Computed values

Crystal & Space group & Theory & Colour CIELAB (L*) & Colour CIELAB (a*) & Colour CIELAB (b*) & Colour CIELAB (C*) \\
\hline
Ti$_2$VRu$_3$ & P4/mmm & r²SCAN & 84 & -4 & 0.00 & 4 \\
TaV3Mn4 & Pmmm & r²SCAN & 75 & 1 & -1 & 2 \\
LaCoZnGa$_2$ & P4/mmm & r²SCAN & 75 & 2 & -1 & 2 \\
Sr2MgIr3Sb4 & P-4m2 & r²SCAN & 67 & 7 & 13 & 14 \\
ZrCoRhAl & F-43m & r²SCAN & 74 & -3 & 0.00 & 3 \\
YInBi$_2$ & P4/mmm & r²SCAN+rVV10 & 84 & 1 & 5 & 5 \\
Ca3In3SnBi2 & P-62m & r²SCAN+rVV10 & 77 & -3 & -7 & 7 \\
Sc$_3$AlN & Cmmm & r²SCAN & 75 & -1 & -2 & 2 \\
HfIr2Cu & P4/mmm & r²SCAN & 79 & 1 & 0.00 & 1 \\
Ca2AgGe & P4/mmm & r²SCAN & 84 & -3 & 14 & 15 \\
Ta4MnNi & I422 & r²SCAN & 80 & 0.00 & 3 & 4 \\
Cu$_2$AsSeS$_2$ & Cmc2$_1$ & r²SCAN & 61 & -3 & -6 & 7 \\
SrIr6Ge3Si & P-6m2 & r²SCAN & 76 & -1 & 4 & 4 \\
In$_2$Te$_3$ & P$\bar{3}$m1 & r²SCAN+rVV10 & 72 & -5 & -2 & 5 \\
Mg$_5$RhCu & Cmcm & r²SCAN & 82 & 4 & -2 & 5 \\
CaLaSeS & R3m & r²SCAN+rVV10 & 43 & -1 & 7 & 7 \\
TiSnSe & P4/nmm & r²SCAN & 77 & -1 & -3 & 4 \\
TiMnCo$_2$ & P4/mmm & r²SCAN & 80 & -2 & -1 & 2 \\
Ca2PtZn6 & P-3m1 & r²SCAN & 88 & 0.00 & 4 & 4 \\
SrLa$_2$Ag$_2$Al$_7$ & R$\bar{3}$m & r²SCAN & 83 & -1 & 1 & 2 \\
NbPt$_2$Cu & I4/mmm & r²SCAN & 78 & -2 & -1 & 2 \\
Y3Ru2Ga9 & Immm & r²SCAN & 79 & -1 & 2 & 2 \\
LaIr$_4$Zn$_8$ & I4/mmm & r²SCAN & 72 & 9 & 1 & 9 \\
Sc2ZrPd5 & Pbam & r²SCAN & 75 & 0.00 & 3 & 3 \\
MoFe$_2$Ni & I$\bar{4}$m2 & r²SCAN & 81 & 0.00 & -4 & 4 \\
RhTi$_6$S$_{12}$ & C2/m & r²SCAN & 66 & 3 & 1 & 3 \\
Ca$_2$ZnSi$_3$ & Fmmm & r²SCAN & 63 & 2 & -15 & 15 \\
LuScO$_2$ & R$\bar{3}$m & r²SCAN & 76 & -7 & 9 & 12 \\
Re$_2$P & Pnma & r²SCAN & 78 & 0.00 & 2 & 2 \\
Sr2GaAl2 & C2/m & r²SCAN & 73 & 4 & 1 & 4 \\
Hf$_2$TiNi$_4$Ge$_4$ & Immm & r²SCAN & 76 & 2 & 5 & 5 \\
LaY$_2$InN & P4/mmm & r²SCAN & 76 & 1 & 1 & 1 \\